{"compound": "AgCaSbTe₃", "space_group": "P2₁/m, No. 11", "system": "point defect Teᵢ, in the growth regime where the defect forms most readily", "method": "r2SCAN+rVV10 with HSE06 band edges", "ΔHf (EF = E_VBM + Eg/2) [eV]": 1.38}
{"compound": "quadruple perovskite Mn₄Cu₃YO₁₂", "measured": "saturation moment per atom = 0.47 μB", "method": "r²SCAN", "total magnetic moment per atom [μB per atom]": 0.50}
{"compound": "Zr₂Ba₃O₇", "space_group": "I4/mmm, No. 139", "system": "point defect Vac_Zr", "method": "r2SCAN with HSE06 band edges", "remark": "further charges may be stable", "number of unpaired electrons (q = 0)": 0.00, "number of unpaired electrons (q = -3)": 1, "number of unpaired electrons (q = -4)": 0.00}
{"compound": "Sr₂SiO₄ (001) surface", "space_group": "Fddd, No. 70", "system": "outermost layer 2 O, subsurface Sr₂Si", "method": "r²SCAN", "occupied surface-state energy referenced to the valence band top [eV]": 0.35, "E_CBM − ESS (lowest unoccupied surface state) [eV]": 0.16, "average surface stress (fxx + fyy)/2 (positive in tension) [N/m]": 0.8}